Calculated properties

- HfNb2TaN4 (space group P3m1), on the lattice of HfNb2VN4: PBEsol phonon-limited basal-plane resistivity at room temperature 14.54 μΩ·cm, c-axis ρ<sub>e</sub>-ph at room temperature 61.62 μΩ·cm, electron-phonon coupling constant λ 0.194, mean free path l<sub>e</sub> of conduction electrons at room temperature 14.32 nm
- indium gallium aluminum phosphide InGa<sub>2</sub>AlP<sub>4</sub> (space group P-42m, #111), +0.5% biaxial strain in the (001) plane: DD-r²SCANH computed direct gap E<sub>g</sub>,dir 2.195 eV
- intermetallic Mo<sub>3</sub>Nb (space group Cmcm, #63): r2SCAN intrinsic resistivity at 300 K 4.7 μΩ·cm
- nickel aluminum silicide Ni<sub>5</sub>Al<sub>4</sub>Si (space group P4/mmm, #123): RPA@PBEsol (remark: doubtful: it includes the strain energy of another functional's geometry) E<sub>f</sub> -0.54 eV atom⁻¹
- Ga<sub>4</sub>BNP<sub>4</sub> (space group Cm, #8): PBEsol volume per atom 16.3 Å3/atom
- calcium indium selenide CaIn<sub>2</sub>Se<sub>4</sub> (space group Fd-3m, #227): PBEsol volume per atom 28.0 Å3/atom
- beryllium cadmium oxide BeCd<sub>3</sub>O<sub>4</sub> (space group I-42m, #121): MS-PBEl m<sub>e</sub>* 0.14 mₑ
- CaZr<sub>2</sub>TeO<sub>8</sub> (space group Cmmm, #65), -1.5% biaxial strain in the (001) plane: r2SCAN volume per atom 12.6 Å3/atom